Relaxed structures from a DFT study of Ni on Ga's site at the Ga core of the 90° Shockley partial in GaAs (F-43m)

They can include metastable forms and reference structures, such as a clean host or a free molecule. Learned potentials proposed many of the starting structures, and made any amorphous part.

The defect in the dipole's cell (As288Ga287Ni, charge -1, net moment 2 μB), relaxed in r2SCAN:
576
Lattice="19.6274 -19.6999 0.0151 21.968 19.6999 -0.0305 0 0 16.0337" pbc="T T T"
As 20.441 -16.828 0.024
Ga 22.732 -16 0.024
As 15.679 -13.538 0.02
As 22.625 -13.543 0.014
Ga 17.999 -12.713 0.02
Ga 24.905 -12.684 0.004
As 10.982 -10.259 0.027
As 17.967 -10.251 0.01
Ga 20.286 -9.435 0.006
As 20.319 -6.976 0
Ga 29.483 -6.224 0.007
Ga 8.618 -6.101 0.02
As 36.21 -3.761 0.007
As 8.548 -3.634 0.023
Ga 3.825 -2.869 0.025
Ga 1.133 0.414 0.036
As 14.228 2.833 0.01
As 35.442 2.814 0.014
As 7.653 2.894 0.001
Ga 37.749 3.7 0.004
As 16.667 6.131 -0.007
As 30.601 6.099 0.025
As 23.576 6.16 -0.009
Ga 32.942 6.948 0.008
Ga 18.966 6.961 -0.012
Ga 25.91 6.974 -0.004
As 19.007 9.418 -0.003
As 25.951 9.438 -0.003
Ga 14.431 10.22 0.017
Ga 21.308 10.253 -0.009
Ga 28.279 10.266 0.011
As 21.279 12.712 -0.008
As 28.264 12.735 -0.002
Ga 16.677 13.497 -0.005
Ga 23.584 13.539 -0.009
As 23.485 15.996 -0.013
Ga 18.84 16.808 -0.009
As 3.481 -0.417 0.095
Ga 8.084 0.441 0.102
Ni 13.828 0.528 0.13
Ga 30.591 3.61 0.07
As 14.399 12.657 0.057
Ga 31.804 -3.008 0.158
As 32.283 -0.657 0.556
Ga 11.799 0.697 1.503
As 12.23 -3.594 1.869
As 28.745 -0.478 1.939
As 34.683 -0.521 1.914
Ga 24.308 0.422 1.92
As 10.967 2.979 1.936
Ga 8.708 7.018 1.948
As 16.985 -16.824 2.027
Ga 19.287 -15.991 2.028
As 19.172 -13.537 2.019
As 26.051 -13.501 1.994
Ga 14.471 -12.752 2.026
Ga 21.477 -12.718 2.015
As 14.466 -10.267 2.014
As 21.438 -10.263 2.007
As 28.309 -10.252 1.985
Ga 30.62 -9.498 1.995
Ga 9.815 -9.399 2.033
Ga 16.798 -9.432 2.016
Ga 23.738 -9.435 2.005
As 30.61 -7.073 1.996
As 16.836 -6.961 2.013
As 23.762 -6.984 1.998
As 9.826 -6.907 2.023
Ga 19.173 -6.151 2.005
Ga 26.066 -6.177 1.992
Ga 12.173 -6.07 1.952
As 5.046 -3.665 2.035
As 19.294 -3.691 2.004
As 26.153 -3.722 1.987
Ga 21.631 -2.86 1.989
Ga 28.456 -2.936 1.992
Ga 35.107 -2.919 2.022
Ga 14.635 -2.786 1.957
As 21.946 -0.412 1.968
As 14.947 -0.332 1.958
Ga 17.323 0.416 1.952
Ga 39.293 0.42 1.992
As 4.253 2.87 2.011
As 17.663 2.861 1.978
As 24.625 2.869 1.974
Ga 34.171 3.55 2.025
Ga 19.979 3.69 1.981
Ga 27.004 3.66 1.985
Ga 6.503 3.76 1.979
Ga 13.223 3.834 1.973
As 20.109 6.147 1.991
As 27.084 6.132 1.993
As 34.103 6.06 2.005
As 13.273 6.251 2.001
Ga 29.436 6.935 2.035
Ga 15.575 6.989 1.998
Ga 22.421 6.982 1.992
As 15.582 9.425 2.015
As 22.468 9.442 1.997
As 29.461 9.424 2.014
Ga 17.869 10.25 2
Ga 24.785 10.27 1.998
As 17.831 12.697 2.001
As 24.767 12.732 1.998
Ga 20.117 13.528 1.996
Ga 27.088 13.572 2.005
As 20.01 15.979 1.989
Ga 22.291 16.815 1.988
As 21.986 19.272 1.996
Ga 32.889 -6.258 2.097
Ga 7.371 -2.787 2.066
Ga 4.698 0.425 2.07
As 31.714 2.748 2.113
As 32.86 -3.831 2.181
As 7.102 -0.327 2.205
Ga 31.02 0.362 2.352
As 11.765 -0.383 3.748
Ga 11.18 -2.777 3.928
Ga 27.625 0.398 3.897
Ga 35.836 0.401 3.892
As 20.447 -16.827 4.031
Ga 22.737 -15.999 4.032
As 15.686 -13.542 4.024
As 22.623 -13.547 4.02
Ga 18.004 -12.717 4.021
Ga 24.912 -12.72 4.013
As 10.981 -10.269 4.03
As 17.973 -10.257 4.014
As 24.867 -10.274 4.007
Ga 27.161 -9.473 3.994
Ga 13.305 -9.396 4.011
Ga 20.29 -9.44 4.01
As 20.324 -6.983 4.003
As 27.158 -7.041 3.996
As 13.323 -6.907 3.989
Ga 29.468 -6.326 3.997
Ga 22.636 -6.154 4
Ga 15.673 -6.098 4.008
Ga 8.673 -6.012 4.035
As 29.465 -3.914 3.979
As 36.242 -3.751 4.02
As 22.75 -3.699 3.991
As 15.756 -3.625 4.005
As 8.697 -3.504 4.044
Ga 3.798 -2.877 4.026
Ga 25.064 -2.878 3.986
Ga 18.137 -2.845 3.997
As 3.48 -0.419 4.023
As 18.417 -0.396 4.001
As 25.325 -0.425 3.962
As 38.194 -0.427 3.99
Ga 1.154 0.418 4.007
Ga 20.795 0.421 3.976
As 28.144 2.821 4.011
As 35.442 2.845 4.019
As 14.272 2.877 3.972
As 21.123 2.869 3.981
As 7.574 3.002 4.011
Ga 16.567 3.684 3.994
Ga 23.464 3.696 3.978
Ga 37.761 3.7 3.996
Ga 9.85 3.822 3.967
As 16.675 6.141 4.004
As 9.845 6.249 3.951
As 23.583 6.159 3.99
Ga 32.942 6.936 4.011
Ga 12.138 7.026 4.004
Ga 18.974 6.964 3.998
Ga 25.918 6.981 3.992
As 19.009 9.418 4
As 12.131 9.452 4.004
As 25.965 9.452 3.998
Ga 14.44 10.211 4.025
Ga 21.307 10.252 4.001
Ga 28.298 10.294 4.009
As 21.275 12.708 4
As 28.306 12.779 4.004
Ga 16.69 13.503 4.013
Ga 23.577 13.533 3.999
As 23.468 15.988 3.995
Ga 18.868 16.818 3.997
Ga 14.058 0.402 4.093
Ga 30.579 3.589 4.108
As 30.597 6.083 4.064
As 14.422 12.64 4.057
Ga 31.682 -3.036 4.191
Ga 8.077 0.615 4.319
As 31.175 -0.633 4.701
Ga 10.295 0.617 5.382
As 28.869 -0.617 5.737
As 34.836 -0.463 5.929
As 10.944 2.936 5.932
As 16.975 -16.826 6.037
Ga 19.281 -15.997 6.036
As 19.168 -13.54 6.029
As 26.045 -13.501 6.033
Ga 14.511 -12.707 6.026
Ga 21.474 -12.723 6.026
As 21.434 -10.267 6.017
As 14.486 -10.239 6.012
As 28.309 -10.25 6.001
Ga 30.612 -9.472 6.024
Ga 9.816 -9.401 6.033
Ga 16.815 -9.421 6.013
Ga 23.735 -9.441 6.009
As 16.848 -6.959 5.999
As 23.756 -6.991 6.005
As 30.608 -7.044 6.025
As 9.828 -6.91 6.035
Ga 26.061 -6.196 6
Ga 12.175 -6.062 6.015
Ga 19.181 -6.149 6.002
As 26.131 -3.751 5.995
As 5.003 -3.704 6.026
As 19.301 -3.692 5.987
As 12.228 -3.576 6.016
Ga 28.434 -3.018 5.963
Ga 21.635 -2.861 5.991
Ga 35.095 -2.927 6.011
Ga 7.307 -2.817 6.028
As 21.934 -0.412 5.975
Ga 24.261 0.437 5.97
Ga 39.33 0.422 5.981
As 4.234 2.874 6.03
As 17.687 2.865 6.001
As 24.603 2.881 5.99
Ga 13.233 3.73 5.984
Ga 20.003 3.688 5.992
Ga 26.967 3.694 5.984
Ga 34.252 3.685 6.038
Ga 6.495 3.758 6.037
As 20.117 6.149 6.001
As 34.157 6.149 6.018
As 13.256 6.175 5.993
As 27.071 6.156 6.004
Ga 8.707 7.014 5.972
Ga 15.555 6.969 6.009
Ga 22.429 6.975 5.997
Ga 29.42 6.962 6.038
As 15.574 9.41 6.027
As 22.467 9.433 6.003
As 29.455 9.441 6.02
Ga 17.869 10.231 6.006
Ga 24.782 10.254 6.003
As 17.841 12.676 6.005
As 24.753 12.713 6.003
Ga 20.123 13.529 6.007
Ga 27.068 13.542 6.003
As 20.022 15.983 6.003
Ga 22.305 16.823 6.005
As 22.042 19.286 6.005
Ga 32.905 -6.274 6.074
As 32.876 -3.842 6.137
Ga 14.639 -2.786 6.051
As 6.757 -0.406 6.117
Ga 4.479 0.411 6.077
Ga 17.32 0.419 6.056
As 31.919 2.814 6.13
As 14.941 -0.339 6.217
Ga 32.587 0.428 6.399
As 10.198 -0.392 7.667
Ga 10.818 -2.782 7.923
As 25.476 -0.417 7.908
Ga 27.876 0.415 7.857
Ga 35.943 0.38 7.91
Ga 9.869 3.779 7.944
As 20.439 -16.827 8.047
Ga 22.725 -15.996 8.043
As 15.684 -13.535 8.037
As 22.627 -13.538 8.032
Ga 18.004 -12.712 8.034
Ga 24.907 -12.677 8.025
As 10.98 -10.257 8.042
As 17.97 -10.25 8.024
As 24.879 -10.233 8.017
Ga 13.314 -9.422 8.019
Ga 20.289 -9.434 8.02
Ga 27.182 -9.428 8.003
As 20.321 -6.975 8.011
As 27.201 -6.982 8.007
As 13.356 -6.95 7.995
Ga 29.508 -6.195 8.023
Ga 8.597 -6.121 8.04
Ga 15.704 -6.145 8.013
Ga 22.638 -6.149 8.008
As 36.234 -3.786 8.006
As 8.508 -3.665 8.043
As 15.831 -3.691 8.002
As 22.756 -3.689 7.997
As 29.565 -3.739 8.009
Ga 3.819 -2.871 8.047
Ga 18.188 -2.87 8.003
Ga 25.075 -2.86 7.989
As 18.535 -0.427 7.993
As 38.253 -0.433 7.995
Ga 20.848 0.423 7.983
As 35.453 2.822 8.031
As 7.631 2.877 8.013
As 21.134 2.873 8
As 28.178 2.854 7.964
As 14.361 3.008 8.013
Ga 23.465 3.707 7.998
Ga 37.765 3.705 8.02
Ga 16.642 3.756 8.009
As 30.6 6.099 8.037
As 9.84 6.213 7.968
As 16.709 6.191 8.014
As 23.578 6.162 8.007
Ga 12.138 6.989 7.994
Ga 19.002 6.997 8.008
Ga 25.909 6.973 8.012
Ga 32.939 6.953 8.019
As 12.134 9.418 7.998
As 19.022 9.443 8.015
As 25.946 9.434 8.014
Ga 14.432 10.213 8.032
Ga 21.321 10.265 8.01
Ga 28.273 10.256 8.026
As 21.285 12.718 8.013
As 28.248 12.721 8.015
Ga 16.692 13.474 8.005
Ga 23.588 13.54 8.012
As 23.483 15.994 8.012
Ga 18.859 16.802 8.008
As 3.478 -0.419 8.128
Ga 1.144 0.416 8.077
Ga 7.911 0.395 8.1
Ga 30.591 3.61 8.077
As 14.407 12.651 8.069
Ga 31.881 -3.013 8.199
Ga 13.887 0.627 8.285
As 32.44 -0.624 8.695
Ga 11.652 0.614 9.33
As 34.714 -0.61 9.782
As 12.248 -3.571 9.873
As 28.762 -0.47 9.926
Ga 24.321 0.426 9.931
As 10.972 2.934 9.922
As 16.99 -16.82 10.048
As 19.173 -13.534 10.039
As 26.048 -13.508 10.012
Ga 14.472 -12.751 10.04
Ga 21.478 -12.716 10.035
As 14.467 -10.268 10.031
As 21.439 -10.259 10.024
As 28.304 -10.25 10.002
Ga 30.616 -9.506 10.014
Ga 9.818 -9.393 10.05
Ga 16.801 -9.437 10.032
Ga 23.739 -9.43 10.022
As 30.606 -7.08 10.014
As 16.841 -6.97 10.03
As 23.764 -6.977 10.013
As 9.832 -6.901 10.037
Ga 19.177 -6.156 10.019
Ga 26.069 -6.169 10.007
Ga 12.182 -6.053 9.963
As 19.306 -3.697 10.016
As 26.158 -3.712 9.997
Ga 35.108 -3.028 10.026
Ga 21.639 -2.858 10.002
Ga 28.464 -2.928 10.006
Ga 14.692 -2.81 9.985
As 15.221 -0.401 10.05
As 21.97 -0.41 9.981
Ga 17.506 0.412 10.021
Ga 39.288 0.426 10.024
As 4.242 2.868 10.031
As 17.713 2.871 10.011
As 24.628 2.873 9.992
Ga 34.156 3.564 10.029
Ga 6.493 3.75 9.99
Ga 20.014 3.701 10.011
Ga 27.005 3.664 10.001
Ga 13.214 3.824 9.993
As 27.085 6.135 10.01
As 34.1 6.068 10.017
As 13.271 6.242 10.016
As 20.124 6.157 10.013
Ga 29.435 6.941 10.049
Ga 8.7 7.021 9.963
Ga 15.575 6.989 10.02
Ga 22.433 6.987 10.014
As 15.582 9.424 10.033
As 22.472 9.445 10.017
As 29.463 9.429 10.029
Ga 17.871 10.249 10.022
Ga 24.787 10.269 10.019
As 17.832 12.696 10.025
As 24.765 12.729 10.019
Ga 20.119 13.527 10.018
Ga 27.084 13.565 10.025
As 20.011 15.98 10.015
Ga 22.293 16.816 10.014
As 21.985 19.275 10.037
Ga 19.293 -15.988 10.051
Ga 32.893 -6.302 10.116
As 5.035 -3.674 10.057
Ga 7.354 -2.798 10.093
Ga 4.673 0.421 10.113
As 31.702 2.767 10.133
As 32.856 -3.875 10.225
As 7.051 -0.344 10.25
Ga 31.02 0.385 10.403
As 11.796 -0.369 11.641
Ga 11.204 -2.75 11.935
Ga 27.64 0.396 11.906
Ga 9.847 3.817 11.935
As 15.676 -13.547 12.042
As 22.623 -13.548 12.04
Ga 17.998 -12.721 12.04
Ga 24.912 -12.722 12.03
As 10.982 -10.265 12.047
As 17.969 -10.261 12.033
As 24.864 -10.276 12.023
Ga 27.158 -9.475 12.012
Ga 13.306 -9.391 12.026
Ga 20.288 -9.442 12.028
As 20.322 -6.984 12.022
As 27.153 -7.042 12.012
As 13.328 -6.903 12
Ga 29.464 -6.332 12.015
Ga 22.634 -6.152 12.016
Ga 15.683 -6.109 12.031
Ga 8.681 -6.006 12.049
As 29.453 -3.919 11.994
As 22.749 -3.697 12.007
As 15.785 -3.645 12.032
Ga 18.163 -2.851 12.015
Ga 25.063 -2.874 11.999
As 25.334 -0.421 11.976
As 38.081 -0.431 11.961
Ga 20.869 0.42 12.018
Ga 35.689 0.404 11.95
As 28.143 2.823 12.028
As 14.284 2.864 11.973
As 21.141 2.872 12.014
As 35.415 2.852 12.023
As 7.578 2.985 12.016
Ga 16.574 3.683 12.011
Ga 23.476 3.701 12.004
Ga 37.754 3.692 12.011
As 16.678 6.14 12.021
As 9.844 6.244 11.956
As 23.591 6.162 12.012
Ga 32.941 6.94 12.03
Ga 12.139 7.013 12.02
Ga 18.975 6.966 12.016
Ga 25.924 6.983 12.014
As 12.13 9.441 12.021
As 19.008 9.42 12.022
As 25.97 9.454 12.017
Ga 14.439 10.197 12.046
Ga 21.307 10.254 12.021
Ga 28.302 10.297 12.027
As 21.275 12.709 12.023
As 28.313 12.782 12.021
Ga 16.684 13.493 12.037
Ga 23.578 13.534 12.02
As 23.469 15.989 12.019
Ga 18.847 16.816 12.012
As 20.45 -16.828 12.055
Ga 22.742 -16 12.055
As 36.226 -3.757 12.061
As 8.714 -3.499 12.054
Ga 3.801 -2.876 12.052
As 3.492 -0.418 12.082
As 18.532 -0.411 12.058
Ga 1.157 0.417 12.052
Ga 14.102 0.381 12.054
Ga 30.568 3.611 12.13
As 30.593 6.098 12.08
As 14.42 12.623 12.084
Ga 31.668 -3.046 12.222
Ga 8.113 0.601 12.325
As 31.139 -0.64 12.694
Ga 10.373 0.626 13.322
As 28.852 -0.632 13.757
As 10.935 2.954 13.91
As 19.161 -13.544 14.048
As 26.051 -13.504 14.048
Ga 14.507 -12.708 14.046
Ga 21.469 -12.726 14.044
As 21.429 -10.27 14.035
As 28.308 -10.258 14.016
As 14.484 -10.238 14.028
Ga 30.61 -9.48 14.039
Ga 16.813 -9.422 14.035
Ga 23.729 -9.445 14.025
As 30.598 -7.055 14.043
As 16.849 -6.961 14.026
As 23.748 -6.995 14.022
As 9.838 -6.902 14.049
Ga 26.053 -6.203 14.018
Ga 19.182 -6.15 14.024
Ga 12.185 -6.049 14.023
As 26.113 -3.757 14.01
As 5.024 -3.695 14.044
As 19.305 -3.695 14.017
As 12.257 -3.565 14.018
Ga 28.414 -3.034 13.982
Ga 21.64 -2.863 14.015
Ga 35.058 -2.92 14.048
Ga 7.336 -2.814 14.044
As 34.75 -0.461 13.997
As 21.962 -0.415 14.026
Ga 17.313 0.403 14.038
Ga 24.285 0.434 14.004
Ga 39.245 0.414 13.985
As 4.254 2.874 14.049
As 17.669 2.852 14.022
As 24.61 2.879 14.015
Ga 13.235 3.697 13.997
Ga 19.985 3.685 14.015
Ga 26.973 3.691 14.009
Ga 6.515 3.756 14.045
As 20.112 6.144 14.019
As 34.153 6.146 14.034
As 13.258 6.153 14.008
As 27.075 6.155 14.025
Ga 8.713 7.005 13.983
Ga 15.549 6.96 14.027
Ga 22.426 6.974 14.016
As 15.572 9.403 14.048
As 22.468 9.433 14.021
As 29.459 9.447 14.039
Ga 17.863 10.231 14.027
Ga 24.785 10.257 14.022
As 17.832 12.679 14.034
As 24.76 12.717 14.021
Ga 20.114 13.533 14.024
Ga 27.078 13.549 14.02
As 20.008 15.99 14.02
Ga 22.292 16.825 14.02
As 21.983 19.284 14.009
As 16.962 -16.827 14.051
Ga 19.275 -16.001 14.053
Ga 9.821 -9.396 14.052
Ga 32.894 -6.283 14.093
Ga 14.665 -2.741 14.051
Ga 4.55 0.417 14.118
As 31.897 2.83 14.139
Ga 34.233 3.68 14.064
Ga 29.422 6.968 14.062
As 32.85 -3.858 14.161
As 6.858 -0.394 14.182
As 14.936 -0.294 14.22
Ga 32.467 0.432 14.419
As 10.481 -0.324 15.682
Ga 10.876 -2.762 15.938
As 25.488 -0.423 15.941
Ga 27.888 0.407 15.892
Ga 9.89 3.785 15.948
As 24.872 -10.243 16.031
Ga 13.314 -9.419 16.036
Ga 27.174 -9.446 16.018
As 27.182 -7.005 16.024
As 13.353 -6.945 16.011
Ga 22.636 -6.153 16.029
Ga 15.697 -6.127 16.032
As 29.517 -3.784 16.024
As 15.814 -3.669 16.023
As 22.754 -3.693 16.022
Ga 18.173 -2.863 16.025
Ga 25.074 -2.865 16.014
As 18.487 -0.419 16.016
As 38.205 -0.432 16.015
Ga 20.816 0.419 16.011
Ga 35.874 0.354 16.018
As 28.182 2.849 15.987
As 21.122 2.867 16.018
Ga 16.519 3.672 16.012
Ga 23.458 3.703 16.016
As 9.852 6.216 15.983
Ga 12.149 6.99 16.005
As 12.136 9.419 16.014
